{"formula": "H_i in a-In-Mg-Zn-O (In:Mg:Zn = 3:1:2)", "case": "per-site values, averaged", "xc": "HSE", "remark": "a learned potential made the glass; not checked against measurements; some of its traps are shallow in r2SCAN, and may ionise in a larger cell", "energy as a hydroxyl beside two trapped electrons less that as a hydride (charge -1) [eV]": -0.53}